DFT results

Task: estimate the hybrid DFT (HSE06) result for RbLiMnBr4 (space group P2_1/m).
Answer: sizes of the largest moments within atomic spheres (Mn) 4.42 μB

Task: estimate the DFT (r2SCAN) result for Y4GePSe2 (space group P2/m).
Answer: shear modulus 53.8 GPa, Young's modulus 131 GPa, Poisson ratio 0.22, density 5.28 g/cm³, hydrostatic bulk modulus 78.8 GPa and universal anisotropy index 0.49

Task: estimate the DFT (r2SCAN) result for Sc2ZrIn3 (space group P4/mmm).
Answer: resistivity times mean free path along worst axis 26.2 ×10⁻¹⁶ Ω m²

Q: What does DFT (r2SCAN) give for Gd3VO7 (space group C222_1)?
A: The density is 7.27 g/cm³.